Computed values

* ScMg$_2$Pt$_3$ in P4/mmm, #123: DFT (r2SCAN) (remark: metallic, and in good metals electrons carry most of the heat) bulk over shear modulus 3.10, longitudinal sound speed 4.15 km/s, transverse sound speed 1.97 km/s, mean sound speed 2.22 km/s, Debye temperature 261 K, minimum lattice thermal conductivity 0.70 W/(m K)